First-principles data

[r2SCAN+U+rVV10] MnAgLiI4 [I-4, no. 82]: phonon free energy Fph(50 K) = 18 meV atom⁻¹, phonon free energy Fph(100 K) = 9 meV atom⁻¹, phonon free energy Fph(200 K) = -25 meV atom⁻¹, phonon free energy Fph(298 K) = -70 meV atom⁻¹, phonon free energy Fph(600 K) = -252 meV atom⁻¹, phonon free energy Fph(1000 K) = -553 meV atom⁻¹
[r2SCAN+rVV10] PbBrCl [Pnma, no. 62]: phonon free energy Fph(50 K) = 17 meV atom⁻¹, phonon free energy Fph(100 K) = 8 meV atom⁻¹, phonon free energy Fph(200 K) = -24 meV atom⁻¹, phonon free energy Fph(298 K) = -68 meV atom⁻¹, phonon free energy Fph(600 K) = -247 meV atom⁻¹, phonon free energy Fph(1000 K) = -545 meV atom⁻¹